Crystal	Case	Theory	Remark	Result
a shorted capacitor of polar (Pca21) Hf0.5Zr0.5O2 (111) between Ru(0001) electrodes	6 cation planes thick, ordered alloy, hcp Ru strained to fit the film, abrupt single-domain model, polarization counted from cubic fluorite, with Ge in place of all the outermost cations at its top interface, polarized away from the top interface	HSE06 band edges on the r2SCAN+rVV10 line-up	this method missed its lab check	electron barrier (interface that the polarization points away from) 2.92 eV; electron barrier (interface that the polarization points toward) 2.47 eV; hole barrier (interface that the polarization points away from) 2.73 eV; hole barrier (interface that the polarization points toward) 3.18 eV
shorted PbZr<sub>0.5</sub>Ti<sub>0.5</sub>O<sub>3</sub>-based FeCAP (P4mm phase, (001) orientation) with Ni(001) electrodes	single domain, 17 cation planes ending in PbO, alloy in an ordered configuration, fcc Ni strained to the film's lattice	LDA on r2SCAN+rVV10 geometries	the same calculation in HSE06 missed its lab check; an interface reacted	electron barrier (interface that the polarization points away from) 1.04 eV; electron barrier (interface that the polarization points toward) 0.85 eV; hole barrier (interface that the polarization points away from) 1.29 eV; hole barrier (interface that the polarization points toward) 1.48 eV
metal-ferroelectric-metal stack of (111)-oriented Pca2_1 Hf<sub>0.5</sub>Zr<sub>0.5</sub>O<sub>2</sub> and Pt(111) electrodes at zero bias	6 cation planes thick, ordered alloy, fcc Pt strained to fit the film, abrupt single-domain model, polarization counted from cubic fluorite, with 1 O added for each outermost cation at its top interface, polarized away from the top interface	TASK on r2SCAN+rVV10 geometries	the same calculation in HSE06 missed its lab check; an electrode reconstructed	electron barrier (interface that the polarization points away from) 3.62 eV; electron barrier (interface that the polarization points toward) 2.86 eV; hole barrier (interface that the polarization points away from) 1.68 eV; hole barrier (interface that the polarization points toward) 2.44 eV
shorted capacitor with O-ended RuO<sub>2</sub>(100) electrodes on both sides of monoclinic (P21/c) Hf<sub>0.5</sub>Zr<sub>0.5</sub>O<sub>2</sub> (001)	8 cation planes thick, ordered alloy, clamped to the polar phase's lattice, twofold axis a along the polar phase's long axis, rutile RuO2 strained to fit the film, abrupt single-domain model	HSE06 band edges on the r2SCAN+rVV10 line-up	this method missed its lab check	electron barrier (mean of both interfaces) 3.19 eV; hole barrier (mean of both interfaces) 2.27 eV